Simulation summary

Cu2MoO5 (C2/m, No. 12) by DFT (r2SCAN) -> specific heat at constant volume at 298 K 0.505 kJ/(kg K)
LiCdSb (F-43m, No. 216) by r²SCAN+rVV10 -> specific heat at constant volume at 298 K 0.294 kJ/(kg K)
Co2(TeO3)Cl2 (P21/m, No. 11) by r²SCAN+U+rVV10 -> specific heat at constant volume at 298 K 0.459 kJ/(kg K)
Ca9O2F14 (P-3, No. 147) by DFT (r2SCAN) -> specific heat at constant volume at 298 K 0.819 kJ/(kg K)